When AlH(CH3)2(ads) → Al(CH3)2(ads) + H(ads) on Al3Ta(110) (Al termination, I precoverage 5.7 nm⁻²) (A = 1.4 nm²) is calculated with rev-vdW-DF2 (remark: this method missed its lab check on clean surfaces' barriers; it binds differently on the clean surface), the TS energy shift, covered minus clean surface, gas-referenced is 0.17 eV.
We ran r2SCAN ΔSCF on r2SCAN+rVV10 geometries on a C atom (in C9H17N2Zr; bonded to H, 2 C and Zr; one of 5 alike) of the adsorbed product of the step O-H* + ZrCp(NMe2)3 → O-Zr(C5H5)(NMe2)2* + HNMe2 on hydroxylated m-HfO2(-111) slab with 2.3 singly coordinated and 2.3 bridge-bonded OH groups per nm² of surface (surface coverage 0.76 nm⁻²) (remark: its lab check passed, but had no case like this; the product may have lower forms) and found that its BE(C 1s) relative to E_vac of the surface prior to adsorption (single-line experimental calibration) is 289.62 eV.
When one N atom on free-standing monolayer H-phase MoS2 with a single S → O substitution in the upper S layer is calculated with r2SCAN+rVV10 (remark: barely checked against measurements; bonds of the sheet break open), the ΔE relative to ½ N2, deepest site is 3.51 eV and the deepest-site energy referenced to an adatom on the defect-free sheet is -0.15 eV.
We ran PBEsol on the band of the Si-O stretch of OH bonded to Si (mixed with the motion of the slab's own bonds; bend of OH bonded to Si; one mode per cell) at the reacting site after the step H2O(g) → OH* + H* (at the two atoms of one dimer (bare Si and bare Ge)) on bare Si(001)-2×1 (simulation cell of 2.4 nm²) (remark: the product may have lower forms) and found that its harmonic wavenumber is 861 cm-1.
We ran CCSD(T)//ωB97X-D3(BJ) on the gas-phase dissociative electron attachment e⁻ + InCl2(NMe3) → InCl(NMe3)⁻ + Cl (remark: not checked against measurements) and found that its thermochemical threshold at 0 K is 2.25 eV.
When the reconstructed, fluorinated rutile TiO2(110) surface with both terminal and bridging F, in which 3.5 O per nm² have each been replaced by 2 F (cell area 1.15 nm²) is calculated with r2SCAN+rVV10 (remark: a rebuilt layer, which a real surface needn't reach; from a provisional projection; sensitive to the slab's thickness), the avg. F-Ti ICOHP (added F bonded to 2 Ti, ≥1 of them over 0.6 Å above it) is -3.14 eV and the average ICOBI(F–Ti) (added F bound to 2 Ti, one or more of which sit over 0.6 Å above it) is 0.37.
When an F atom (bonded to Ti, and to Mo of the surface; one of 3 alike) of intact adsorbed TiF4 on bare Mo(110) (coverage 0.89 per nm²) is calculated with r2SCAN on r2SCAN+rVV10 geometries, the initial-state Bader charge of F (no core hole) is -0.72 e, the Bader charge on F in the core-hole state, including the charge of the hole is -0.05 e and the adsorbate Bader electron gain in the core-hole state (overstates charge transfer) is 0.53.
When Ir at the In position in bixbyite In2O3 (charge +3, spin 3/2, on the In site with 6 O at a mean 2.18 Å, about S6 symmetry, nucleus: In with 6 O at 2.12 to 2.26 Å, 6.12 Å from the atom with the most spin, mean of 6 alike) is calculated with HSE06 (remark: the isotropic part lacks core polarization), the A_iso(¹¹⁵In) is -2.08 MHz and the anisotropic ¹¹⁵In hyperfine interaction constant b (A∥ = a + 2b) is 0.11 MHz.
We ran transition-state theory on r2SCAN+rVV10 on the reaction Si-OH + H2S → Si-SH + H2O of one molecule with one Si-OH bond in amorphous SiO2 with one OH group to six Si (modelled as Si36O75H6) (at one 1.61 Å bond picked for a low transition state, with the attacked Si bonded to 4 O, and the leaving O to 1 H and 1 Si at an angle of 125° to the bond) (remark: not checked against measurements; the glass is a bond-switching model; the highest of 2 saddles; no tunnelling or back reaction) and found that its log₁₀ A (pre-exponential factor A in s⁻¹, with zero-point correction, 25 °C) is 12.8, its intrinsic rate constant at 400 °C with the molecule in place at the bond (log10 of the value in s⁻¹) is -0.1, its lg r at 400 °C (reaction frequency r per bond in s⁻¹, gas uptake equilibrated at 1 bar) is -5.1, its log₁₀ A (pre-exponential factor A in s⁻¹, with zero-point correction, 400 °C) is 12.3, its intrinsic rate constant at 900 °C with the molecule in place at the bond (log10 of the value in s⁻¹) is 5.0 and its lg r at 900 °C (reaction frequency r per bond in s⁻¹, gas uptake equilibrated at 1 bar) is -0.9.
When the reaction Si-O + HBr → Si-Br + H-O of one molecule with one Si-O bond in amorphous Hf2Si2O5N2 (at one 1.67 Å bond picked as typical, with the attacked Si bonded to 2 O and 2 N, and the leaving O to 2 Si at an angle of 129° to the bond, in the product) is calculated with r2SCAN+rVV10 (remark: a learned potential made the glass; other bonds change too), the Bader atomic charge Q of the attacked silicon centre is 3.01 e, the QTAIM charge of the leaving O atom is -1.48 e, the Bader charge on the Br atom of the molecule is -0.68 e and the partial charge (Bader) on the transferred H is 0.62 e.
We ran rev-vdW-DF2 on an ordered monolayer of the amine C12H27N (R-NH2 → RNH2*, R = dodecyl) on bare rutile SnO2(110) (remark: not checked against measurements; sensitive to the slab's thickness; a small difference, which magnifies errors; at one density or more, not every molecule is bonded to the surface) and found that its grafting energy per additional molecule between grafting densities of 3.11 and 4.66 nm⁻² (negative = favourable) is -1.3 eV.
When the reaction Si-N + H2 → Si-H + H-N of one molecule with one Si-N bond in amorphous hydrogenated silicon carbonitride (a-SiCN:H) containing 21 at.% hydrogen (Si46N32C26H28 model) (one representative 1.81 Å bond, attacked Si coordinated by 3 N and 1 C, leaving N by 3 Si at 113° and 121° to that bond) is calculated with r2SCAN+rVV10 (remark: this method missed its lab check on reaction energies; the glass is a bond-switching model; other bonds change too; this glass's gap and easiest reactions may be those of defects), the reaction Gibbs energy at 25 °C and 1 bar partial pressure of each gas is 1.66 eV, the reaction Gibbs energy at 400 °C and 1 bar partial pressure of each gas is 2.16 eV and the reaction Gibbs energy at 900 °C and 1 bar partial pressure of each gas is 2.86 eV.
When an In atom (bonded to 6 O; 3.96 Å from the defect) at an O vacancy with one H 3.9 Å away (charge -1; as H on metal; the missing O was bonded to 1 In and 2 Ga; the metals nearest to the vacant site are In at 1.4 Å, Ga at 1.7 Å, Zn at 2.2 Å, Ga at 2.8 Å and Zn at 3.6 Å) in amorphous oxide with a metal composition of In:Ga:Zn = 1:2:1 is calculated with LAK on r2SCAN geometries (remark: such values missed their lab check, which had only other elements; a learned potential made the glass; metals trap two of the electrons, and in HSE06 such forms are almost never as stable as charge +1), the nuclear quadrupole interaction constant C_Q(¹¹⁵In) is -147 MHz.
We ran harmonic transition-state theory on optB88-vdW//rev-vdW-DF2 on the reaction Ta(CH3)3Cl2* + H* → Ta(CH3)3Cl* + HCl* on N-terminated ε-TaN(10-11) (remark: the same calculation in rev-vdW-DF2 missed its lab check on barriers; a much lower path may exist; only an estimate, as no saddle converged; a reactant or product has no intact minimum) and found that its 200 °C forward rate constant per site at unit coverages, log10(k/s⁻¹) is -14.8, its 300 °C forward rate constant per site at unit coverages, log10(k/s⁻¹) is -9.8 and its 400 °C forward rate constant per site at unit coverages, log10(k/s⁻¹) is -6.2.
When an individual Pb atom on an uncovered AlN(10-10) substrate is calculated with transition-state theory on rev-vdW-DF2 with r2SCAN+rVV10's prefactor (remark: the same calculation in r2SCAN+rVV10 missed its lab check on barriers; assumes that the spin changes freely along the path), the hopping rate per path in the second easiest direction at 25 °C is 5.5e-09 s⁻¹, the hopping rate per path in the second easiest direction at 100 °C is 8.9e-05 s⁻¹, the hopping rate per path in the second easiest direction at 250 °C is 5.6 s⁻¹ and the hopping rate per path in the second easiest direction at 400 °C is 2600 s⁻¹.
We ran optB88-vdW//rev-vdW-DF2 on dissociation of adsorbed Si3H8 into SiH3SiH2SiH2* and H* on the Co/Si-terminated (100) surface of CoSi at a Cp precoverage of 1.9 nm⁻² (A = 1.56 nm²) (remark: not checked against measurements; an adsorbate has partly split; an adsorbed state may be short-lived; it may split as it lands) and found that its ΔE_rxn (species adsorbed separately) is -0.32 eV.
We ran r2SCAN on GaN (wurtzite), Be content 4.17% and Ge content 4.17% of cation sites (zero pressure, one Ga44Be2Ge2N48 SQS, single-domain state) (remark: not checked against measurements) and found that its stiffness coefficient C11 is 363 GPa, its stiffness coefficient C12 is 130 GPa, its stiffness coefficient C13 is 93 GPa, its stiffness coefficient C33 is 399 GPa and its stiffness coefficient C44 is 99 GPa.
When a free-standing [10-10] nanowire (d = 0.79 nm) of Al3Ir (P63/mmc, no. 194) (24 atoms per unit cell, composition Al18Ir6) is calculated with RPBE on rescaled r2SCAN geometries (remark: not checked against measurements), the energy ΔE above the bulk crystalline phase (T = 0 K) is 0.739 eV atom⁻¹ and the (E − E_bulk)/A at 0 K (A the nominal surface area) is 1.50 J m⁻².
We ran HSE06-D3(BJ)//r2SCAN+rVV10 on the etch step (*Ge)2GeH2 → the surface without it + GeH2(g) (GeH2 leaving; once the site has reacted with 1 H2) on (100) germanium with a 2×1 dimer reconstruction and every dimer atom singly H-terminated (in-plane cell area of 1.28 nm²) (remark: r2SCAN+rVV10 missed its lab check on desorption) and found that its reaction energy ΔE with the products at infinite separation is 4.15 eV.
When an In atom (bonded to 6 O; 3.60 Å from the defect) at an O vacancy holding two H (charge 0; as two H on metals; the missing O was bonded to 2 In and 2 Zn; nearest metals Zn at 2.0 Å, In at 2.1 Å, Zn at 2.5 Å, In at 2.7 Å and In at 3.4 Å) in amorphous In-Zn-O with In:Zn = 1:1 is calculated with LAK on r2SCAN geometries (remark: such values missed their lab check, which had only other elements; a learned potential made the glass; the structure isn't a minimum in HSE06), the nuclear quadrupole interaction constant C_Q(¹¹⁵In) is 204 MHz.
When the band of the C-H stretch of CH bonded to two O (one mode per cell) at the reacting site after the step O-Ru(C5H5)* + HCOOH → O-Ru(O2CH)* + CpH (earlier: RuCp2 binds at O-H and loses Cp as CpH) on hydroxylated α-cristobalite SiO2(101) (single silanols, 4.9 OH/nm²) (simulation cell of 1.6 nm²) is calculated with r2SCAN+rVV10 (remark: not checked against measurements; the product may have lower forms), the IR intensity per cell with the field normal to the surface is 7.1 km/mol.
We ran LAK on r2SCAN geometries on a Zn atom (bonded to 5 O; to 4 O without the defect; 2.99 Å from the defect) at an O vacancy with one H 4.0 Å away (charge +1; as H on metal; the missing O was bonded to 1 In and 2 Zn; the metals nearest to the vacant site are Zn at 1.8 Å, In at 2.2 Å, Zn at 2.3 Å, In at 2.8 Å and Ga at 3.1 Å) in amorphous phase of InGaZnO4 (270 K/ps quench) (remark: such values missed their lab check; a learned potential made the glass; includes a lasting rearrangement of the glass) and found that its ⁶⁷Zn quadrupole coupling constant (C_Q) is -28.3 MHz.
When the reaction Ta-O + CH3OH → Ta-OCH3 + H-O of one molecule with one Ta-O bond in Ta2O5 in non-crystalline form (molecule alongside, prior to cleavage of one 1.9 Å bond chosen for its low-lying saddle point, between the attacked Ta (bonded to 6 O) and the leaving O (bonded to 2 Ta, angle at O 130°)) is calculated with r2SCAN+rVV10 (remark: a learned potential made the glass; other bonds change too), the separation between the Ta under attack and the departing O is 1.90 Å, the Ta–O distance (attacked atom to the molecule's O) is 2.41 Å, the distance between the O of the molecule and the transferred H is 1.00 Å and the distance between the leaving-group oxygen and the transferring hydrogen is 3.30 Å.
When the band of the symmetric Al-O stretch of OH bonded to two Al and Hf (mixed with the symmetric Hf-O stretch of OH bonded to Hf; one mode per cell) at the reacting site before the step O-H* + O-Hf(OH)3* → (O)2Hf(OH)2* + H2O (earlier: HfCl4 binds at O-H and loses Cl as HCl, then H2O replaces the grafted group's Cl with OH, releasing HCl (three times)) on surface-hydroxylated α-Al2O3(0001) with bridge-bonded OH at an areal density of 15.3 nm⁻² (simulation cell of 1.4 nm²) is calculated with PBEsol (remark: such values missed their lab check in r2SCAN+rVV10; less sure, as it couples to atoms that were held), the harmonic wavenumber is 610 cm-1.